DFT results

When an O atom (bonded to 1 In, 1 Ga and 1 Zn; to 1 In and 2 Ga without the defect; 2.22 Å from the defect) at an O vacancy (charge +2; the missing O was bonded to 3 In and 1 Zn; nearest metals Zn at 1.7 Å, In at 2.2 Å, In at 2.3 Å, Ga at 3.1 Å and Ga at 3.3 Å) in InGaZnO4 in the amorphous phase is calculated with LAK on r2SCAN geometries (remark: such values missed their lab check; a learned potential made the glass; includes a lasting rearrangement of the glass), the ¹⁷O quadrupole coupling constant (C_Q) is -4.36 MHz.